First-principles data

gaseous FeCl (name: iron monochloride) was studied in binary-encounter-Bethe (BEB) theory on G0W0 levels//ωB97X-D3(BJ) (remark: not checked against measurements; a ground state's spin is unsure), where its maximum total electron ionization cross section σ_max equals 7.49 Å² and its energy of the electron-impact ionisation cross-section maximum equals 70 eV.